CSe$_{2}$ in Cmce by r2SCAN+rVV10 => ΔE relative to Pbcn -11.33 meV atom⁻¹
cubic ZrO$_{2}$ in Fm$\bar{3}$m by r2SCAN => ΔE relative to Pbcn 14.02 meV atom⁻¹
fluorite-type SnO$_{2}$ in Fm$\bar{3}$m by rigid-ion Morse (force field) => ΔE relative to Pbcn 290.0 meV atom⁻¹